Simulation summary

HSE06 on r2SCAN+rVV10 geometries run on Sn-alloyed polar Pca2₁ ZrO₂ with Sn on 3.12% of cation sites, stress-free, single Zr₃₁SnO₆₄ special quasirandom structure, lowest-barrier path found without constraints for polarization reversal in 32 formula units (remark: not checked against measurements) finished: transition-state energy for polarization switching, relative to the initial polar state = 36.4 meV per formula unit
DFT-r2SCAN run on wurtzite-type GaN with scandium substituted on 16.7% of the cation sites, (0001) thin film, in-plane biaxial strain -3%, one Ga₄₀Sc₈N₄₈ quasirandom supercell, homogeneous ferroelectric switching along the path through the planar h-BN-like configuration (remark: not checked against measurements) finished: transition-state energy for polarization switching, relative to the initial polar state = 583.0 meV per formula unit, energy of the polarization-reversed state with respect to the starting state, for a fixed dopant arrangement = 0.7 meV per formula unit
DFT-r2SCAN run on wurtzite-type ZnO with calcium substituted on 25% of the cation sites, 0 GPa, one Zn₃₆Ca₁₂O₄₈ quasirandom supercell, spatially uniform +P to −P switching through P6_3/mmc (remark: not checked against measurements) finished: transition-state energy for polarization switching, relative to the initial polar state = 80.7 meV per formula unit, energy of the polarization-reversed state with respect to the starting state, for a fixed dopant arrangement = 5.2 meV per formula unit, switched charge density along c divided by two (P_s) = 70.2 μC/cm2
DFT (LDA) run on wurtzite GaN with Sc on 8.33% of the cation sites, (0001) film at +2% biaxial strain, one quasi-random Ga44Sc4N48 cell, lowest unconstrained path found for polarization reversal in 48 formula units (remark: not checked against measurements) finished: transition-state energy for polarization switching, relative to the initial polar state = 100.8 meV per formula unit
HSE06 on r2SCAN+rVV10 geometries run on wurtzite-type AlN with zinc substituted on 25% and hafnium on 25% of the cation sites, 0 GPa, one Al₂₄Zn₁₂Hf₁₂N₄₈ quasirandom supercell, spatially uniform +P to −P switching through P6_3/mmc (remark: not checked against measurements) finished: transition-state energy for polarization switching, relative to the initial polar state = 113.5 meV per formula unit
HSE06 on r2SCAN+rVV10 geometries run on Hf₀.₅Zr₀.₅O₂ (polar orthorhombic, Pca2_1) with Al on 6.25% of cation sites and O-site vacancies of which 1.56% of O sites are compensating and 3.12% uncompensated, cell relaxed to zero stress, single Hf₁₅Zr₁₅Al₂O₆₁ SQS, all units switched together via the tetragonal structure (remark: not checked against measurements) finished: transition-state energy for polarization switching, relative to the initial polar state = 63.5 meV per formula unit
DFT-PBEsol run on Ca-doped polar orthorhombic ZrO₂ (Pca2₁) with Ca on 3.12% of cation sites and charge-compensating vacancies on 1.56% of O sites, film orientation (001), biaxial strain -2%, one Zr₃₁CaO₆₃ SQS, switching path: uniform, polar ↔ spacer layer swap (remark: not checked against measurements) finished: transition-state energy for polarization switching, relative to the initial polar state = 44.0 meV per formula unit, energy of the polarization-reversed state with respect to the starting state, for a fixed dopant arrangement = 23.7 meV per formula unit, switched charge density along c divided by two (P_s) = 55.4 μC/cm2
DFT-r2SCAN run on wurtzite-type AlN with magnesium substituted on 25% and zirconium on 25% of the cation sites, stress-free, single Al₂₄Mg₁₂Zr₁₂N₄₈ special quasirandom structure, lowest-barrier path found without constraints for polarization reversal in 48 formula units (remark: not checked against measurements) finished: transition-state energy for polarization switching, relative to the initial polar state = 46.1 meV per formula unit
DFT (LDA) run on Ba-doped polar orthorhombic ZrO₂ (Pca2₁) with Ba on 3.12% of cation sites and charge-compensating vacancies on 1.56% of O sites, (001) film, -1% biaxial strain, Zr₃₁BaO₆₃ SQS cell, homogeneous polarization switching via Pbcm with O crossing the cation planes (remark: not checked against measurements) finished: transition-state energy for polarization switching, relative to the initial polar state = 124.2 meV per formula unit, energy of the polarization-reversed state with respect to the starting state, for a fixed dopant arrangement = -0.1 meV per formula unit, switched charge density along c divided by two (P_s) = 62.8 μC/cm2
DFT (LDA) run on o-ZrO₂:Ce (Pca2₁, 6.25% of cations) with the dopants filling successive neighbouring cation planes stacked along [010], unstressed, Zr₃₀Ce₂O₆₄ simulation cell, uniform polarization switching through a tetragonal intermediate structure (remark: not checked against measurements) finished: transition-state energy for polarization switching, relative to the initial polar state = 29.1 meV per formula unit, energy of the polarization-reversed state with respect to the starting state, for a fixed dopant arrangement = -0.1 meV per formula unit, switched charge density along c divided by two (P_s) = 53.5 μC/cm2
DFT (LDA) run on polar orthorhombic (Pca21) HfO2 with Mg on 3.12% of the cation sites and compensating vacancies on 1.56% of the O sites, (001) film at +3% biaxial strain, one quasi-random Hf31MgO63 cell, uniform polarization reversal with oxygen crossing the cation planes, through Pbcm (remark: not checked against measurements) finished: transition-state energy for polarization switching, relative to the initial polar state = 152.2 meV per formula unit, energy of the polarization-reversed state with respect to the starting state, for a fixed dopant arrangement = 0.0 meV per formula unit, switched charge density along c divided by two (P_s) = 69.3 μC/cm2
HSE06 on r2SCAN+rVV10 geometries run on wurtzite AlN with Zn on 8.33% of the cation sites and Si on 8.33% of the cation sites, (0001) film at +1% biaxial strain, one quasi-random Al40Zn4Si4N48 cell, lowest unconstrained path found for polarization reversal in 48 formula units (remark: not checked against measurements) finished: transition-state energy for polarization switching, relative to the initial polar state = 82.4 meV per formula unit
DFT-PBEsol run on polar Pca2₁ phase of ZrO₂ with 6.25 cat.% La and 6.25 cat.% Nb, stress-free, single Zr₂₈La₂Nb₂O₆₄ special quasirandom structure, lowest-barrier path found without constraints for polarization reversal in 32 formula units (remark: not checked against measurements; its saddle is one of uniform reversal) finished: transition-state energy for polarization switching, relative to the initial polar state = 19.3 meV per formula unit
HSE06 on r2SCAN+rVV10 geometries run on polar orthorhombic (Pca21) Hf0.5Zr0.5O2 with Sc on 6.25% of the cation sites and compensating vacancies on 1.56% of the O sites, (111) film at +1% biaxial strain, one quasi-random Hf15Zr15Sc2O63 cell, uniform polarization reversal with oxygen crossing the cation planes, through Pbcm (remark: not checked against measurements) finished: transition-state energy for polarization switching, relative to the initial polar state = 181.8 meV per formula unit
DFT-r2SCAN run on wurtzite-type AlN with scandium substituted on 41.7% of the cation sites, (0001)-oriented film at +3% biaxial strain, single Al₂₈Sc₂₀N₄₈ special quasirandom structure, lowest unconstrained polarization-switching path found for 48 formula units (remark: not checked against measurements) finished: transition-state energy for polarization switching, relative to the initial polar state = 25.9 meV per formula unit
HSE06 on r2SCAN+rVV10 geometries run on Cr-doped polar orthorhombic ZrO₂ (Pca2₁) with Cr on 6.25% of cation sites and charge-compensating vacancies on 1.56% of O sites, stress-free, single Zr₃₀Cr₂O₆₃ special quasirandom structure, lowest-barrier path found without constraints for polarization reversal in 32 formula units (remark: not checked against measurements; the saddle is unconfirmed) finished: transition-state energy for polarization switching, relative to the initial polar state = 25.1 meV per formula unit